First-principles data

## Li2HOCl (P4mm), sheet, 1 layer
HSE06+D3(BJ) results
remark: doubtful
valence band maximum below the vacuum level: 9.60 eV

## Zn₂SnGeAs₄ (I4̄, #82), (100) slab, t_film = 5.7 Å
r2SCAN+D3(BJ) results
valence band maximum below the vacuum level: 5.11 eV

## RuOsTe4 (P2/m), (110) surface, 12.8 Å film
PBEsol results
valence band maximum below the vacuum level: 4.58 eV

## ZrP₂O₆F₂ (P3̄m1, #164), 2D slab, 2-layer slab
HSE06+D3 results
valence band maximum below the vacuum level: 9.24 eV

## BiAlO₃ (Pcca, #54), (001) slab, t_film = 19.6 Å
HISS+SOC results
valence band maximum below the vacuum level: 6.75 eV

## SrScCuTe3 (P21/m), (010) surface, 4.2 Å film
LDA results
valence band maximum below the vacuum level: 5.47 eV

## RbTlS (P3m1, #156), (112̄0) slab, t_film = 10.7 Å
r2SCAN+D3(BJ)-ATM results
valence band maximum below the vacuum level: 3.94 eV

## lanthanum vanadate (P4/nbm, #125), (100) slab, t_film = 11.5 Å
r2SCAN results
valence band maximum below the vacuum level: 7.24 eV